PBE+D3(BJ) run on BeGeS3 (space group No. 160), point defect Bi_{Ge}, 1 out of 7 (remark: doubtful: the moment doesn't fit the electron count, so bands are partly filled on this k-mesh) finished: total magnetization of the cell = 0.553 Bohr magnetons, maximum spin magnetic moment on a single atom = 0.043 Bohr magnetons
DFT-r2SCAN run on marcasite-type RuP2 (space group Pnnm), Ge substituting for P, 12.5% Ge finished: a-axis lattice constant = 5.198 angstrom, b = 5.923 angstrom, c-axis lattice parameter = 2.902 angstrom, mean dopant–neighbour distance over the 4 closest atoms = 2.435 angstrom, relative variation of the volume per atom = 2.287 %
PBE+D4 run on intermetallic Mg2AgAu (space group No. 123) finished: electronic DOS in a window of about ±0.4 eV centered on the Fermi energy = 0.275 states/eV per atom
PET-OMAD-S (machine-learned potential) run on chalcopyrite copper gallium diselenide, point defect In_{Ga}, 1 out of 8 finished: substitutional energy = 0.29 eV